Computed values

Compound	Space group	Theory	Calculated G0W0 band gap [eV]
Zn₃Mg₇Cs₁₀As₁₀	P-4m2, tetragonal	G0W0 from r²SCAN	1.53
anhydrite (CaSO4)	Cmcm	G0W0 from r²SCAN	9.79